Pd5Cu2Au5 intermetallic (C2/m) | r2SCAN | cell volume per atom: 15.4 Å3/atom
Al2S2Se (Cc) | r2SCAN | total magnetic moment per atom: 0.00 Bohr magnetons per atom
SrZn (Pnma), (101) surface | r2SCAN (remark: on (101), C next to Sr, H to Sr and Zn) | r2SCAN CH4* dissociation barrier: 1.22 eV | r2SCAN E_act for surface dissociation of CH4 (gas-phase initial state): 1.103 eV | r²SCAN co-adsorption energy of adjacent CH4 fragments: -0.29 eV | r²SCAN transition state energy for dissociative chemisorption of CH4: 1.10 eV
spinel MgSc2Se4 (Fd-3m), interstitial H | the study of a defect (r2SCAN+rVV10, against HSE06's band edges) | H⁺ interstitial formation energy at the valence band edge: 0.62 eV | defect formation energy at mid-gap under the most favorable growth conditions: 1.63 eV